hydroxylated monoclinic ZrO2(001), with 7.5 bridging OH per nm², surface Zr atom (bonded to 6 O, and to N of the adsorbate; 1.0 Å below the adsorbate-free surface's top heavy atom) beside the adsorbed product of the step O-H* + Ta(NtBu)(NEt2)3 → O-Ta(NtBu)(NEt2)2* + HNEt2, coverage 0.93 per nm²
functional: r2SCAN ΔSCF on r2SCAN+rVV10 geometries
remark: its lab check passed, but had no case like this; the product may have lower forms; less sure for a transition metal in a compound
ΔEB(Zr 3d5/2) relative to the substrate line: -0.14 eV
initial-state contribution to the Zr 3d5/2 core-level shift relative to the substrate peak: -0.10 eV
final-state contribution to the Zr 3d5/2 core-level shift relative to the substrate peak: -0.04 eV